First-principles data

[r²SCAN] orthorhombic cesium cadmium aluminum telluride CsCdAlTe3 [C2221, #20]: magnetic moment per atom = 0.0 Bohr magnetons per atom
[r²SCAN] tetragonal titanium aluminum germanide Ti6AlGe [P4/mmm, #123]: magnetic moment per atom = 0.0 Bohr magnetons per atom
[r²SCAN] Cs3Al2F9 [P-6m2]: magnetic moment per atom = 0.0 Bohr magnetons per atom
[r²SCAN] FeCoNi2 [I-4]: magnetic moment per atom = 1.5 Bohr magnetons per atom
[PBE] orthorhombic NaBF4 [C2221, #20]: magnetic moment per atom = 0.0 Bohr magnetons per atom
[r²SCAN] Ta2Nb6Os7B2 [Cmmm]: magnetic moment per atom = 0.0 Bohr magnetons per atom
[HSEsol] Ba2ZnS3 [Cmcm]: magnetic moment per atom = 0.0 Bohr magnetons per atom
[r²SCAN+rVV10] tetragonal cesium nickel arsenide CsNi2As2 [I4/mmm, #139]: magnetic moment per atom = 0.0 Bohr magnetons per atom
[HSE06] LiCuO [I4/mmm]: magnetic moment per atom = 0.0 Bohr magnetons per atom
[r²SCAN] LaMnGa2Al [I-4m2]: magnetic moment per atom = 0.8 Bohr magnetons per atom
[r²SCAN] orthorhombic lithium osmium oxide LiOsO3 [Pnnm, #58]: magnetic moment per atom = 0.0 Bohr magnetons per atom
[r²SCAN+rVV10] orthorhombic RbMn2AsS [Cmmm, #65]: magnetic moment per atom = 0.0 Bohr magnetons per atom
[r²SCAN+rVV10] hexagonal CsAu intermetallic [P63/mmc, #194]: magnetic moment per atom = 0.0 Bohr magnetons per atom
[PBEsol] orthorhombic TaVMn intermetallic [Imma, #74] (remark: the magnetic order is undecided): magnetic moment per atom = 0.0 Bohr magnetons per atom
[r²SCAN] rhombohedral lanthanum cobalt chromium oxide La2CoCrO6 [R-3, #148]: magnetic moment per atom = 0.3 Bohr magnetons per atom
[r²SCAN+rVV10] CsFeSnS3 [Cmcm]: magnetic moment per atom = 0.0 Bohr magnetons per atom